First-principles data

HfAg9 [C2/m]; r2SCAN; unscreened plasma energy of free electrons 4.52 eV; least unscreened plasma energy over polarisations 3.95 eV; lowest plasmon 8.91 eV; plasmonic quality −ε1/ε2 at 633 nm 0.43; sunlight absorbed by an opaque piece 34 %; daylight through a 10 nm film 23 %